Simulation summary

- transition structure for formation of MoH3Cl and BH2Cl via gas-phase ligand exchange of MoH2Cl2 with BH3, triplet pathway: ωB97X-D3(BJ) forming B–Cl bond length 2.77 Å, B–Cl Mayer bond order (forming bond) 0.14